Simulation summary

P63/mmc Sr(0001) on Fd-3m HfW2(100)
functional: r2SCAN+rVV10
work of separation: 2.29 J/m²
shortest distance across: 3.24 Å
contact potential: -1.35 eV

I4/mmm BaO2(110) on P21/c HfO2(10-1)
functional: r2SCAN+rVV10 with HSE06 band edges
valence offset (film less substrate): 1.49 eV
conduction offset (film less substrate): -0.318 eV

HfTaC2 in Fd-3m
functional: DFT (r2SCAN)
energy of formation: -0.93 eV per atom

Ti(10-11)/single-layer HfSe2 junction
functional: r2SCAN+rVV10 with HSE06 band edges
remark: the sheet didn't stay whole; this method failed a lab check: a barrier's change between two contacts, against spectra
electron barrier: 0.467 eV
hole barrier: 0.669 eV

cubic FeCo(110)/zinc-blende BeTe(110) interface
functional: r2SCAN+rVV10 with HSE06 band edges
remark: this method failed a lab check: a barrier's change between two metals on one substrate
electron barrier: 1.08 eV
hole barrier: 1.30 eV

Cr3ZnO4 in Cm
functional: DFT (r2SCAN)
volume: 11.6 Å³ per atom

Pt(001) bonded to rutile-structured GeO2(110)
functional: r2SCAN+rVV10
remark: this method failed a lab check: a work of adhesion's change between two substrates
work of separation: 1.36 J/m²
work of adhesion (at most twice the metal's surface energy): 1.36 J/m²
contact angle: 117 degrees

hexagonal CdS(10-10) on a rock-salt MgO(100) substrate
functional: r2SCAN+rVV10
work of separation: 0.425 J/m²
shortest distance across: 2.36 Å
interface dipole: 1.09 eV